Computed values

Crystal & Space group & Case & Functional & Result \\
\hline
TaWCrC & #164 & +2.4% uniaxial deformation along [0001] & DFT-r2SCAN & density of electronic states g(E) within roughly 0.2 eV on either side of the Fermi level 0.769 states/eV per atom \\
HfMoN2 & #187 & - & PET-MAD-S 1.6 (machine-learned potential) & enthalpy of formation -1.07 eV per atom \\
AlSbP2F2 & P2/m & - & PET-MAD-S 1.6 (machine-learned potential) & lowest zone-center optical phonon frequency (negative if imaginary) -104.8 1/cm \\
Pr3Fe8B6 & #69 & - & DFT-PBE & cell parameter a 5.135 angstrom; b 9.475 angstrom; lattice constant c 16.84 angstrom \\